Calculated properties

When Ti at the Σ7 (321)[-111] symmetric tilt grain boundary in fcc Cu (substituting on the most compressed Cu site, one solute atom per 0.96 nm²) is calculated with DFT-r2SCAN (remark: this method missed its lab check), the solute binding energy relative to a substitutional site in bulk Cu, negative if bound is 0.35 eV.